Within PBEsol on r²SCAN+rVV10 geometries, the perovskite polymorph of LaInO₃ (Pnma, cell relaxed at zero pressure, pseudocubic frame with a ≤ b ≤ c) (remark: this method missed its lab check) is found to have a clamped-ion permittivity ε_∞,a of 4.86, a b-axis optical permittivity of 4.99 and a high-frequency relative permittivity parallel to the c axis of 4.99.
Within r2SCAN meta-GGA, an O atom (bonded to 2 Ga and 2 Zn; 2.58 Å from the defect) at an O vacancy holding one H (charge -1; as H on metal; the missing O was bonded to 3 Ga; nearest metals Ga at 1.8 Å, Ga at 2.4 Å, Ga at 2.5 Å, Ga at 2.6 Å and Zn at 3.0 Å) in amorphous Ga-Zn oxide (Ga:Zn = 2:1) (remark: not checked against measurements; a learned potential made the glass; metals trap two of the electrons, and in HSE06 such forms are almost never as stable as charge +1; without the cell's charged background, about 0.2 eV higher per unit of positive charge; with the core hole its sign may differ) is found to have an O 1s BE shift (initial state only) vs. mean O BE of the defect-free film of -0.46 eV and an initial-state O 1s core-level shift (CLS) from the same atom's binding energy in the pristine structure of -0.04 eV.
SiH₄ adsorbed on silicon (100)-(2×1) with one OH and one H on every dimer, the OH groups lined up on the same side of the row (molecular adsorption, coverage 0.85 nm⁻²) was studied in r²SCAN+rVV10 (remark: not checked against measurements), where its adsorption energy, defined as E(adsorbate/surface) − E(surface) − E(free adsorbate) equals -0.26 eV.
RhCl(CO)₂* + H* → Rh(CO)₂* + HCl* on Rh(111) predosed to 6.0 H per nm² (A = 1.01 nm²) was studied in RPBE//rev-vdW-DF2 (remark: only an estimate, as no saddle converged), where its activation energy relative to the separately adsorbed reactants equals 1.05 eV.
Within HISS, a near-interface Si dangling bond with three O back-bonds at SiO₂/Si(110) (at a depth of 4.3 Å in amorphous SiO₂ from interface 2) (remark: one site in one model; the same calculation in HSE06 missed its lab check) is found to have a Hubbard U of the defect level, U_eff, with q = 0 as the middle charge state of 1.32 eV.
Within GGA-PBEsol, sulfur as an impurity at the asymmetrical 70° (10 6̄ 4̄ 1)//(8 6̄ 2̄ 9̄) boundary in h.c.p. ruthenium (lowest configuration found in the search, areal density 1.99 solute atoms/nm²) (remark: not checked against measurements; the solute changed the boundary's structure) is found to have a segregation energy from its most stable site in bulk Ru, mean per solute atom (negative if bound) of -3.21 eV.
wurtzite ZnO co-doped with Na (8.33% of cation sites) and In (8.33% of cation sites) (fully relaxed, single Zn₄₀Na₄In₄O₄₈ SQS, single domain) was studied in r²SCAN+rVV10 (remark: this method missed its lab check), where its d33 piezoelectric coefficient equals 18.6 pm/V, its d31 piezoelectric coefficient equals -8.5 pm/V, its d15 piezoelectric coefficient equals -15.4 pm/V and its substrate-clamped piezoelectric response d33,f along c equals 8.25 pm/V.
Within r2SCAN meta-GGA, Na_i in amorphous TiSi (largest-void insertion with ionic relaxation, mean of the per-site values) (remark: a learned potential made the glass) is found to have a Bader charge of Na at the saddle point of the lowest-barrier hop of 0.72 e, a volume assigned to sodium by Bader partitioning at the transition state of the lowest-activation-energy hop of 7.3 Å³, a magnetic moment of Na at the saddle point of the lowest-barrier hop of 0.0 Bohr magnetons and a minimum Na–neighbour separation at the saddle point of the most facile hop of 2.50 Å.
Within PBEsol ΔSCF on r²SCAN+rVV10 geometries, a Si atom (in C2H8NSi; bonded to 2 H and N, and to O of the surface) of reacted SiH3(NMe2) (split into C2H8NSi (on O and Zn) and H (on Ga)) on pristine am-InGaZnO₄ surface (surface concentration Γ = 0.86 nm⁻²) (remark: its lab check passed, but had no case like this; one small patch, and a learned potential made the glass; other products may be lower) is found to have an E_B(Si 2p3/2) (adsorbate-free surface E_vac = 0, calibrated to one experimental line) of 107.37 eV.
tetragonal (P42/nmc) HfO2 with Ca on 3.12% of the cation sites and compensating vacancies on 1.56% of the O sites (clamped to the polar phase's (111) plane at +2% biaxial strain, in its own lowest orientation, one quasi-random Hf31CaO63 cell) was studied in r²SCAN+rVV10 (remark: this method missed its lab check; the tetragonal cell is distorted, and is tetragonal only on average), where its relative energy with respect to the ferroelectric Pca2_1 film equals 33.4 meV per formula unit.
The Cl_C defect in C (#227) (q = +2, spin S = 1/2) was studied in GGA-PBEsol (remark: from a small supercell, whose images affect the defect strongly), where its interatomic separation r(Cl-C) for the 3 C atoms closest to Cl equals 1.72 Å and its Cl–C distance (4th nearest C atom) equals 1.98 Å.
the elementary step *SiH₂F₂ → *SiH₂F + *F on the Si/Ti-terminated (131) facet of TiSi₂ (C54 structure, a < b < c) was studied in harmonic transition-state theory on rev-vdW-DF2 (remark: this method missed its lab check on barriers), where its base-10 logarithm of the forward reaction rate constant in s⁻¹ at 200 °C equals 11.5, its base-10 logarithm of the forward reaction rate constant in s⁻¹ at 300 °C equals 11.7, its base-10 logarithm of the forward reaction rate constant in s⁻¹ at 400 °C equals 11.8, its log10 of the reverse rate constant in s⁻¹ at 300 °C, per site at unit coverages equals 3.0 and its log10 of the reactive uptake coefficient per gas-surface collision at T = 300 °C equals 0.0.
The reaction MoO2(acac)* + H2 → MoHO2* + Hacac on β-Si3N4(0001) with 6.0 OH and 6.0 NH per nm², carrying the product of O-H* + MoO2(acac)2 → O-MoO2(acac)* + Hacac (supercell area of 1.50 nm²) was studied in ωB97M-V//r²SCAN+rVV10 with a CCSD(T) cluster correction (remark: not checked against measurements; the slab has a lower form), where its energy of the transition state with respect to the separated reactants equals 1.39 eV and its reaction energy with the products still adsorbed, referenced to the separated reactants equals 0.96 eV.
Within r2SCAN meta-GGA, grain boundary diffusion of O along the Σ3(111)[11̄0] symmetric tilt boundary of fcc Cu (remark: this method missed its lab check) is found to have a diffusion activation energy along [11̄0], including any defect formation of 0.65 eV, a diffusion activation energy along [112̄], including any defect formation of 0.65 eV, an activation energy difference relative to bulk diffusion, along the easiest direction of 0.06 eV and a ΔQ + E_seg for the direction of lowest activation energy, with ΔQ = Q_gb − Q_bulk of -0.03 eV.
Within B2GP-PLYP-D3(BJ)//ωB97X-D3(BJ), the gas-phase dissociative ionization e⁻ + SiCl4(NHMe2) → SiCl4⁺ + HNMe2 + 2 e⁻ (remark: not checked against measurements) is found to have a thermochemical threshold E_th(0 K) of 11.55 eV.
Within rev-vdW-DF2//r²SCAN+rVV10, the reaction SiH3(NiPr2) → SiH2(NiPr2)* + H* (SiH3(NiPr2) = (diisopropylamino)silane) on bare tungsten(110) (supercell area of 1.13 nm²) (remark: not checked against measurements; other bonds change too) is found to have a reaction energy with the products still adsorbed, referenced to the separated reactants of -3.50 eV.
The Sn_Ti defect in Ti₅Si₃ (#193) (energetically preferred site among the inequivalent ones) was studied in RPBE on r²SCAN geometries (remark: not checked against measurements), where its defect formation energy of dissolved Sn, chemical potentials fixed by bulk Sn and bulk Ti equals 2.11 eV.
Within ωB97X-D3(BJ), gaseous GeHF2⁻ (singlet, anion of: difluorogermyl radical) is found to have a harmonic vibrational frequency of mode 1 of 6 (ascending order) of 224 cm-1, a harmonic vibrational frequency of mode 2 of 6 (ascending order) of 522 cm-1, a harmonic vibrational frequency of mode 3 of 6 (ascending order) of 550 cm-1, a harmonic vibrational frequency of mode 4 of 6 (ascending order) of 695 cm-1, a harmonic vibrational frequency of mode 5 of 6 (ascending order) of 745 cm-1 and a harmonic vibrational frequency of mode 6 of 6 (ascending order) of 1696 cm-1.
Mo(110): cyclo[C(CH₃)CH₂CH₂CH₂CH₂CH]* → cyclo[C(CH₃)CH₂CH₂CH₂CHCH]* + H* was studied in r²SCAN+rVV10//rev-vdW-DF2 (remark: not checked against measurements), where its reaction energy for separately adsorbed reactants and products equals -0.63 eV.
yttrium and niobium co-doped tetragonal-phase ZrO₂ (P42/nmc), at 6.25% and 6.25% of cation sites, respectively (epitaxially strained to the (001) plane of the polar phase at 0% biaxial strain, in its own lowest-energy orientation, single Zr₂₈Y₂Nb₂O₆₄ SQS) was studied in r²SCAN+rVV10, where its effective coordination of Y atoms equals 7.6, its average bond length l_av of Y equals 2.306 Å, its effective coordination of Zr atoms equals 6.4, its average bond length l_av of Zr equals 2.146 Å, its effective coordination of Nb atoms equals 4.4 and its average bond length l_av of Nb equals 1.926 Å.
gaseous Rh(CO)(PH3) (name: carbonyl(phosphine)rhodium) was studied in ωB97X-D3(BJ), where its zero-point energy equals 0.948 eV, its lowest normal-mode frequency (harmonic) equals 45 cm-1 and its highest normal-mode frequency (harmonic) equals 2494 cm-1.
An O atom (bonded to 1 In, 2 Ga and 1 Zn at 1.91 to 2.28 Å) in amorphous In-Ga-Zn oxide (In:Ga:Zn = 2:1:1) (defect-free, quenched sample 2) was studied in LAK on r²SCAN geometries (remark: such values missed their lab check; a learned potential made the glass; the sign means little, as η is near 1), where its nuclear quadrupole coupling constant C_Q of ¹⁷O equals 1.51 MHz.
Within ωB97X-D3(BJ), gaseous Si(NH2)3⁺ (singlet, cation of: triamidosilicon) is found to have a net Hirshfeld charge on the Si atom of 0.73 e and a Hirshfeld partial charge of each amido group of 0.09 e.
Within LAK + Landauer transport, the Al_Si substitutional defect at the (110) twin boundary of MnP-type NiSi (with 2.94 solute atoms per square nanometre) (remark: the same calculation in r2SCAN missed its lab check on pure metals' clean boundaries; may not be converged) is found to have a ΔRA relative to the clean boundary of 0.11 fΩ m², an ASR (area-specific resistance) of 1.30 fΩ m², a mean electron reflection probability of 43.8 % and a Landauer conductance per unit area of 0.3367 ×10¹⁵ S/m².
Cu at the coincidence interface of Ru(0001) with TiN(001) (one solute atom per 1.01 nm², matched at 16:11 surface cells, rotated by 4.3°, TiN strained by 3.1% and -0.2%) was studied in r2SCAN meta-GGA (remark: not checked against measurements; an idealized interface, with no sites tried inside the TiN; may not be fully relaxed), where its E_seg,FS (solute, bulk Ru substitutional site to Ru fracture surface, negative if bound) equals -0.94 eV.
Within harmonic transition-state theory on RPBE//rev-vdW-DF2, the reaction C2H2* + O* → CHC* + OH* on Ir(111) is found to have a log₁₀(k_1/s⁻¹), forward step, per site with θ = 1 for each adsorbed reactant, T = 200 °C of -3.9, a log₁₀(k_1/s⁻¹), forward step, per site with θ = 1 for each adsorbed reactant, T = 300 °C of -0.9, a log₁₀(k_1/s⁻¹), forward step, per site with θ = 1 for each adsorbed reactant, T = 400 °C of 1.3 and a log10 of the reverse rate constant in s⁻¹ at 300 °C, per site at unit coverages of 5.4.
the gas-phase ion-pair formation e⁻ + HNMe2 → NMe2⁺ + H⁻ + e⁻ (parent molecule: dimethylamine) was studied in B2GP-PLYP-D3(BJ)//ωB97X-D3(BJ) (remark: not checked against measurements; a ground state's spin is unsure; the ion is taken intact, though it has a lower isomer), where its thermochemical threshold E_th(0 K) equals 12.17 eV.
An inhibitor layer of (3-aminopropyl)triethoxysilane (bound by APTES + OH* → SiC9H22NO3* + H2O) on a-Al₂O₃ with a surface OH coverage of 7.2 per nm² (supercell area of 1.11 nm²) was studied in optB88-vdW//r²SCAN+rVV10 (remark: r2SCAN+rVV10 missed its lab check on layers' densities and losses; another form of the layer is likelier; one patch of a glass that a learned potential made; some protons have moved; the full layer is unfavourable at 200 °C and 100 Pa; the slab has a lower form), where its areal density at saturation (limit: no sites left, or further molecules bound more than 0.8 eV less strongly than the first) equals 2.7 molecules per nm².
gas-phase MoOBr₄ fragmenting into MoBr₄ and atomic oxygen was studied in PBE0-D3(BJ)//ωB97X-D3(BJ) (remark: not checked against measurements), where its bond dissociation energy at 0 K equals 4.37 eV.
An O atom (bonded to 1 In, 1 Ga and 1 Zn; 2.91 Å from the defect) at interstitial H (charge -1; as H on metal; nearest metals Ga at 1.6 Å, Zn at 2.0 Å, Zn at 2.1 Å, Zn at 3.2 Å and Zn at 3.3 Å) in amorphous In-Ga-Zn oxide (In:Ga:Zn = 1:3:6) was studied in r2SCAN meta-GGA (remark: not checked against measurements; a learned potential made the glass; usually not the lowest form at this charge; without the cell's charged background, about 0.2 eV higher per unit of positive charge; with the core hole its sign may differ), where its O 1s BE shift (initial state only) vs. mean O BE of the defect-free film equals -0.09 eV and its initial-state O 1s core-level shift (CLS) from the same atom's binding energy in the pristine structure equals 0.02 eV.
Within RPBE, TaN (P-6m2) (WC-type structure, in shear on (0001) along [1-100], other stresses relaxed) (remark: not checked against measurements) is found to have an engineering shear strain γ_m corresponding to the stress maximum of 15.2 %.
the gas-phase reaction WCl5(C2H4) → WCl5 + C2H4 was studied in ωB97M(2)//PBE0-D3(BJ) (remark: this method missed its lab check; spin-orbit coupling is treated only roughly), where its BDE_298 equals 36.6 kJ/mol.